DFT results

BEEF-vdW predicts that rubidium incorporated on the barium sublattice (RbBa) (next to 2 Ag and 10 Ga) in Ga3AgBa2 [Fmmm] (1 of 8 replaced) has a N(E) within ~0.4 eV of E_F of 0.709 states/eV per atom.
optB88-vdW predicts that filled skutterudite Pt4SrGe12 has a N(E) within ~0.4 eV of E_F of 0.511 states/eV per atom.
r²SCAN gives PdAuNiSn2 [P3m1] a length of lattice vector a of 4.396 Å, a lattice constant c of 5.499 Å, a mass density of 10.82 g/cm³, an avg. NN distance r_NN of 2.656 Å and a shortest interatomic distance d_min of 2.613 Å.
r²SCAN predicts that Sc2Mn2Ga2C [C2/m] has a length of lattice vector a of 10.40 Å, a unit cell dimension b of 3.301 Å, a lattice constant c of 7.007 Å, a mass density of 5.797 g/cm³, an avg. NN distance r_NN of 2.139 Å and a β angle of the conventional unit cell of 123.3 degrees.
r²SCAN gives silver incorporated on the gold sublattice (AgAu) in Au2Pt7Sr3 [C2/m] (1 of 6 replaced) a length of lattice vector a of 9.547 Å, a unit cell dimension b of 5.512 Å, a lattice constant c of 9.554 Å, an average bond length at the dopant site (6 nearest neighbors) of 2.800 Å and a ΔV_atom/V_atom of 0.008 %.
PBEsol+DMFT gives the (100) surface of Mn2Fe3Ni2 [C2/m] (4.9 Å film) (remark: not the ground state) a calculated band-gap energy of 0.00 eV.
WC gives the (110) face of NiPt3W [C2/c] (t_film = 8.4 Å) a work function φ of 4.84 eV.
HSE06 gives the (001) surface of Ni2Cu [C2/c] (10.1 Å film) (remark: doubtful: it includes the strain energy of another functional's geometry) a γ_surf of 1.14 J/m².